First-principles data

Task: estimate the scalar-relativistic CCSD(T) result for an isolated system of one neutral palladium atom and one neutral lead atom (classical trajectories on the repulsive branch of the lowest potential curve found, at the stated c.m. energy) (remark: not checked against measurements).
Answer: momentum-transfer cross section at 100 eV 5.76 Å², momentum-transfer cross section at 300 eV 3.80 Å² and momentum-transfer cross section at 1000 eV 2.18 Å²

Task: estimate the rev-vdW-DF2 result for an ordered monolayer of the thiol C18H38S (R-SH → RS* + ½ H2, R = octadecyl) on bare Ag(111) substrate (molecules packed at 4.63 per nm², 1 to a cell) (remark: without the metal adatoms that real thiolates bind).
Answer: tail gauche bond count 0 per cell, average number of molecule–surface bonds 2 per molecule and average S–Ag bond length (molecule–surface) 2.53 Å

Q: What does PBE0-D3(BJ)//ωB97X-D3(BJ) give for gaseous ZrF4(NMe3) (name: tetrafluoro(trimethylamine)zirconium) (remark: not checked against measurements; the ion is at best metastable)?
A: The first VDE of the corresponding monoanion is 0.88 eV.

Q: What does r²SCAN give for silver incorporated on the titanium sublattice in Ti₂CN in No. 141 (chemically ordered alloy)?
A: The partial charge on silver from Bader analysis is 0.48 e, the local magnetic moment on Ag is 0.0 Bohr magnetons, the Ω_rel is 6.3 Å3, the closest Ag-C contact is 2.14 Å and the closest Ag-N contact is 2.34 Å.

Q: What does optB88-vdW//rev-vdW-DF2 give for WOI₃/W(110) (remark: the same calculation in rev-vdW-DF2 missed its lab check on binding energies; some starts fell apart, so it may be short-lived)?
A: The harmonic-oscillator adsorption free energy at 10 Pa, 200 °C is -4.41 eV, the harmonic-oscillator adsorption free energy at 10 Pa, 300 °C is -4.10 eV and the harmonic-oscillator adsorption free energy at 10 Pa, 400 °C is -3.78 eV.

Task: estimate the scalar-relativistic r2SCAN result for an isolated system of one neutral platinum atom and one neutral bismuth atom (lowest state identified, spin-unrestricted SCF).
Answer: ⟨S²⟩ value at R = 1.6 Å 0.76, ⟨S²⟩ value at R = 1.8 Å 0.76, ⟨S²⟩ value at R = 2 Å 0.76, ⟨S²⟩ value at R = 2.2 Å 0.76 and ⟨S²⟩ value at R = 2.4 Å 0.78

Task: estimate the HSE06 + Boltzmann transport with a constant mean free path result for LaPd in No. 63 (r²SCAN meta-GGA geometry, axes labelled b, c, a from longest to shortest) (remark: the same calculation in r2SCAN missed its lab check).
Answer: 295 K ordinary Hall coeff. (low field, B along a, − for electrons, + for holes) -1.08 ×10⁻¹⁰ m³/C, low-field Hall coefficient R0 for H ∥ b at T = 295 K 0.686 ×10⁻¹⁰ m³/C, low-field ordinary RH (295 K, H ∥ c) 0.265 ×10⁻¹⁰ m³/C and ordinary Hall coefficient R0 in the weak-field limit at 295 K, averaged over directions (negative for electron-like carriers) -0.043 ×10⁻¹⁰ m³/C

Task: estimate the PBEsol + Boltzmann transport with a constant mean free path result for Hf₂CuGe₄ in No. 63 (DFT-r2SCAN optimised structure, c0 < a0 < b0) (remark: not checked against measurements).
Answer: orbital MR (B ⊥ I, Bλ = 100 T nm, three-axis average) 4.2 %, orbital MR (B ⊥ I, Bλ = 1000 T nm, three-axis average) 90 %, orbital Δρ/ρ (B ∥ I, three-axis average, Bℓ = 100 T nm) 2.1 % and orbital Δρ/ρ (B ∥ I, three-axis average, Bℓ = 1000 T nm) 26 %

Task: estimate the HSE06 + Boltzmann transport with a constant relaxation time result for C15 Al2Ca in Fd-3m (r2SCAN structure) (remark: the same calculation in r2SCAN missed its lab check on Hall coefficients for a constant mean free path).
Answer: ordinary RH at 295 K (low-field limit, negative if electron-like) 1.77 ×10⁻¹⁰ m³/C

Q: What does r2SCAN+rVV10 give for Al in place of Hf at the 180° domain wall on (010) in polar orthorhombic (Pca21) Hf0.5Zr0.5O2 (with the tetragonal pattern reversed and the polar layers in register, which is locally Pbca, cations ordered in planes that alternate along c, charge -1, defect at (0, 0, 0) of the non-polar parent's cell, one defect per 53 Å² of wall, wall moving with oxygen crossing the cation plane) (remark: not checked against measurements)?
A: The energy barrier for moving the defect-free domain wall over the same wall area is 0.743 eV.

Task: estimate the PBE0-D3(BJ)//ωB97X-D3(BJ) result for the vapor-phase oxidative addition (OA) step Ni(CO)₃ + CH₃CH₂I → Ni(C₂H₅)I(CO)₃ (remark: the same calculation in ωB97M-V missed its lab check on activation energies; backside and radical paths weren't searched).
Answer: H(TS) − H(separated reactants) at 298 K on the singlet (S = 0) surface 90.9 kJ mol⁻¹

Task: estimate the RPBE//rev-vdW-DF2 result for the reaction 11/2 [Al(N(CH3)2)3]2(g) + 2 TaF5(g) → Ta2Al(s) + 10 Al(N(CH3)2)2F(g) + 13 CH3NCH2(g) + 13/2 H2(g) (remark: this method missed its lab check, putting depositions too far uphill).
Answer: ΔE_rxn (electronic) 16.36 eV, thermodynamic driving force as ΔG of reaction at 200 °C, each gas at 1 bar -4.11 eV, thermodynamic driving force as ΔG of reaction at 300 °C, each gas at 1 bar -7.83 eV and thermodynamic driving force as ΔG of reaction at 400 °C, each gas at 1 bar -11.54 eV

Task: estimate the r2SCAN+rVV10 result for AlN(10-10), with one OH on each top Al and one H on each top N, after adsorbing 4.3 HCl per nm² (surface area of 0.93 nm² per cell) (remark: a rebuilt layer, which a real surface needn't reach; the starting surface has a lower form).
Answer: vacuum level offset between the modified and unmodified surfaces (modified minus unmodified), referenced to the bulk-like region of the slab 1.70 eV

Q: What does r2SCAN+rVV10 give for a top Hf atom (originally bonded to 6 O) carrying 4 HCOO (the surface has 4 H on its O atoms) on bare (1̄11) surface of monoclinic HfO₂ (surface area of 1.31 nm² per cell) (remark: a state may be metastable)?
A: The Bader atomic charge of Hf is 2.79 e, the Σq_Bader over the ligands is -3.01 e, the outward shift of the Hf atom is 1.31 Å, the bond length from the Hf atom to its nearest bonded surface atom is 2.03 Å and the Nb(Hf–surface), remaining is 3.

Q: What does ωB97M(2)//PBE0-D3(BJ) give for the gas-phase reaction Zr(NMe2)4(AsH3) → Zr(NMe2)4 + AsH3 (remark: not checked against measurements; a ligand is only loosely held)?
A: The reaction enthalpy for bond cleavage at 298 K is 13.0 kJ mol⁻¹.

Task: estimate the ωB97M-V//r2SCAN+rVV10 result for MoF6 adsorbed on fluorinated monoclinic HfO2(001), with 7.6 bridging F per nm² (coverage 0.95 per nm², intact) (remark: not checked against measurements; partly dissociated, with a bond stretched by over 18%; one of several forms of this termination; the surface is metastable, as it has a lower form; at best metastable, as a reacted form is lower in r2SCAN+rVV10).
Answer: adsorbate binding energy Eb (more negative = stronger binding) -1.69 eV

Q: What does LAK ΔSCF on r2SCAN geometries give for a Ga atom (neighbours O at 1.83, 1.85 and 1.92 Å; H at 1.57 Å; nearest metal Ga at 2.88 Å; 1.57 Å from the defect) at an O vacancy holding one H (charge -1; as H on metal; the missing O was bonded to 1 In and 3 Ga; nearest metals Ga at 1.8 Å, Ga at 2.2 Å, In at 2.2 Å, Ga at 2.4 Å and Ga at 3.0 Å) in amorphous indium gallium zinc oxide with an atomic ratio of In:Ga:Zn = 1:3:2 (remark: not checked against measurements; a learned potential made the glass; metals trap two of the electrons, and in HSE06 such forms are almost never as stable as charge +1; includes a lasting rearrangement of the glass; without the cell's charged background, about 0.2 eV higher per unit of positive charge)?
A: The ΔBE(Ga 2p) relative to the Ga mean in the defect-free film is -0.19 eV.

Task: estimate the DFT-LDA result for polar orthorhombic (Pca21) ZrO2 with Lu on 3.12% of the cation sites and Ta on 3.12% of the cation sites (stress-free, one quasi-random Zr30LuTaO64 cell, uniform polarization reversal through the tetragonal structure) (remark: not checked against measurements).
Answer: polarization reversal barrier 38.4 meV per formula unit, energy of the polarization-reversed state with respect to the starting state, for a fixed dopant arrangement -1.0 meV per formula unit and Ps = ΔP/2 along the c axis 56.4 μC cm⁻²

Task: estimate the r2SCAN ΔSCF on r2SCAN+rVV10 geometries result for a C atom (bonded to 3 H and Si) of intact adsorbed SiMeCl3 on clean RuAl(110) slab (surface coverage 1.00 nm⁻²) (remark: not checked against measurements; at best metastable, as a reacted form is lower).
Answer: core-level C 1s binding-energy shift (relative to C bonded to 3 H and Si in gaseous SiMeCl3, after adding the adsorbate-free surface's work function) -1.12 eV, initial-state part of the C 1s shift (relative to C bonded to 3 H and Si in gaseous SiMeCl3, after adding the adsorbate-free surface's work function) 0.77 eV and final-state (screening) part of the C 1s shift (relative to C bonded to 3 H and Si in gaseous SiMeCl3, after adding the adsorbate-free surface's work function) -1.89 eV

Task: estimate the ωB97X-D3(BJ) result for gaseous TaCl4(OAc)⁻ (doublet, anion of: (acetato)tetrachlorotantalum).
Answer: maximum Hirshfeld Nα − Nβ on one Cl atom 0.06 and Hirshfeld spin population on the acetato ligand 0.06

Q: What does ωB97M-V/SMD//B3LYP-D4 give for the cleavage of the Si–N bond of the silicon nitride cluster model Si(NH₂)(OH)₂-N(SiH₃)₂ by H₃PO₄ in aqueous solution (1 M etchant, 3 more waters treated explicitly, associative channel) (remark: this method missed its lab check)?
A: The Gibbs energy ΔG of the post-reactive complex relative to the reactants at infinite separation (25 °C) is -16.9 kJ mol⁻¹.

Task: estimate the CCSD(T)//ωB97X-D3(BJ) result for the reaction GaCl₂(AsH₃)(g) → GaCl₂(g) + AsH₃(g) (remark: not checked against measurements).
Answer: 0 K bond dissociation energy 0.33 eV

Q: What does PBEsol (partly with r2SCAN force constants) + T-matrix and Boltzmann transport give for lanthanum incorporated on the zinc sublattice in ZnO (defects of charge +1 at 1×10²⁰ cm⁻³, no scattering by free electrons or holes, mean over crystal directions) (remark: the same calculation in r2SCAN missed its lab check on dopants that give free carriers; the defect's scattering is probably a little low)?
A: The reduction in lattice thermal conductivity at 300 K is 45 % and the additional thermal resistivity at 300 K is 18 m K/kW.

Q: What does r2SCAN+rVV10 give for wurtzite Al0.67Sc0.33N with Mg on 6.25% of the cation sites and compensating vacancies on 2.08% of the N sites (stress-free, one quasi-random Al29Sc16Mg3N47 cell, single domain) (remark: this method missed its lab check)?
A: The d33 is 28.4 pm/V, the d31 is -9.9 pm/V, the d15 is -2.7 pm/V and the d33,f piezo coefficient of a clamped thin film (c-axis direction) is 14.80 pm/V.

Task: estimate the rev-vdW-DF2 result for the reaction Ti(C₂H₅)Cl₃* + H* → TiCl₃* + C₂H₆* on Al-terminated γ-TiAl(110) (remark: a much lower path may exist).
Answer: transition-state Ti–C bond length for the bond being broken 2.31 Å, length of the forming C-H bond in the transition state 1.64 Å, magnitude of the TS imaginary frequency with the slab atoms held fixed 607 1/cm, net adsorbate charge at the transition state from Bader analysis -1.67 e and ΔE_ZPE‡ for the forward reaction -0.04 eV

Q: What does HSE give for fluorine at an interstitial site in zincblende AlP (chemical potentials referenced to the elemental phases) (remark: a lower state may be missing; not checked against measurements)?
A: The formation energy with the Fermi level at midgap is -2.31 eV, the most stable charge state with the Fermi level at midgap is -1 e, the formation energy E_f of the defect with charge +1 for a Fermi level at the top of the valence band is -2.60 eV and the formation energy E_f of the defect with charge -1 for a Fermi level at the top of the valence band is -1.17 eV.

Q: What does r2SCAN+rVV10 with HSE06 band edges + a hydrogenic model with r2SCAN's band mass give for tin incorporated on the indium sublattice in InP (optimal growth conditions for doping, Sn at 0 eV and In at -0.58 eV on a chemical-potential scale where the pure elements are 0) (remark: not checked against measurements)?
A: The formation energy E_f of the defect with charge 0 for a Fermi level at the top of the valence band is 0.62 eV.

Task: estimate the rev-vdW-DF2 result for SiF₃(a) → SiF₂(a) + F(a) on the Si-terminated (112) face of the tetragonal polymorph of WSi₂ (remark: the saddle has no imaginary mode on a rigid slab).
Answer: transition-state Si–F bond length for the bond being broken 1.70 Å, net adsorbate charge at the transition state from Bader analysis -0.42 e and ΔE_ZPE‡ for the forward reaction -0.02 eV

Q: What does r²SCAN give for one B atom captured by the Al monovacancy in TiAl₃ in No. 139 (most stable Al vacancy site, B with 4 Ti and 8 Al neighbors)?
A: The partial charge on boron from Bader analysis is -1.28 e and the volume of the B atom's Bader basin is 15.8 Å3.

Task: estimate the ωB97M-V/SMD//B3LYP-D4 result for the cleavage of the Ge–Ge bond in the Ge cluster model GeH₂(GeH₃)-GeH₃ by aqueous NH₂O⁻ (3 extra explicit H2O, [etchant] = 1 M, direct route, no adduct) (remark: this method missed its lab check; no saddle was found, so a constrained structure stands in for it).
Answer: electronic energy of the first transition state relative to the separated reactants (Ge-O forms and Ge-Ge breaks) 26.8 kJ/mol

Task: estimate the harmonic transition-state theory on rev-vdW-DF2 result for the reaction AlHBr2* → AlBr2* + H* on Mo(110) (remark: this method missed its lab check on barriers).
Answer: log10 of the rate constant of the forward reaction in s⁻¹ at 200 °C 12.6, log10 of the rate constant of the forward reaction in s⁻¹ at 300 °C 12.7, log10 of the rate constant of the forward reaction in s⁻¹ at 400 °C 12.8, log₁₀(k_−1/s⁻¹), reverse step, per site with θ = 1 for each reacting adsorbate, T = 300 °C 11.8 and base-10 logarithm of the reactive sticking coefficient at 300 °C 0.0

Q: What does binary-encounter-Bethe (BEB) theory on Hartree-Fock orbitals with an ωB97M-V threshold give for gaseous GaH(NMe2)2 (name: bis(dimethylamido)hydridogallium) (remark: not checked against measurements)?
A: The total electron-impact ionization cross section at 8 eV is 0.0405 Å², the total electron-impact ionization cross section at 10 eV is 0.481 Å², the total electron-impact ionization cross section at 12 eV is 1.12 Å², the total electron-impact ionization cross section at 15 eV is 2.64 Å², the total electron-impact ionization cross section at 20 eV is 6.49 Å² and the total electron-impact ionization cross section at 30 eV is 12.4 Å².